First-principles data

DFT (PBEsol) run on tetragonal In1 N4 Sc2 Y1 in P4mm (remark: without LO-TO splitting) finished: maximum zone-center phonon frequency (no LO-TO splitting) = 606 cm^-1
DFT (r2SCAN) run on monoclinic Lu1 O7 Si2 Y1 in C2 finished: electron effective mass = 0.52 m_e
DFT (PBEsol) run on monoclinic Na1 O6 Ti1 V2 in Cm finished: magnetization M = 0.30 μB per atom
MACE-MPA-0 (machine-learned potential) run on trigonal LiGaS2 (lithium gallium sulfide) in P3m1 (remark: without LO-TO splitting) finished: maximum zone-center phonon frequency (no LO-TO splitting) = 440 cm^-1
hybrid DFT (HSE06) run on rhombohedral As1 O3 Tl3 in R3m finished: calculated lowest direct bandgap = 2.758 eV
DFT (PBEsol) run on FeNiB2 in P21/m, +0.8% uniaxial strain along [001] finished: V/N = 7.7 A^3/atom
PBE+D3(BJ) run on chloromagnesite (magnesium dichloride), +2.4% (0001) biaxial strain finished: lowest optical phonon frequency at Γ (imaginary shown as negative) = 153.6 cm^-1
PET-OMat-S (machine-learned potential) run on orthorhombic F6 Fe2 Li1 Na1 in Amm2, +2% axial strain along [001] at fixed cross-section (remark: doubtful: it relaxed to a cell whose proportions differ from the given one's by over 8%) finished: strain energy = 1.147 meV atom⁻¹, applied uniaxial stress (σ > 0 for tension) = 1.532 GPa